Computed values

tetragonal yttrium iridium palladium carbide Y2IrPdC [#123] | DFT-r2SCAN | formation energy from the elements -0.79 eV atom⁻¹
SrRu2GeAs [I4mm] | DFT-PBEsol | formation energy from the elements -0.60 eV atom⁻¹